DFT results

formula  symmetry  system  functional  surface energy [J/m2]
Hf2AlN MAX phase  P63/mmc  (10-10) surface  r²SCAN  1.74
cubic GaEu₃O  Pm-3m  (100) surface  r²SCAN  0.64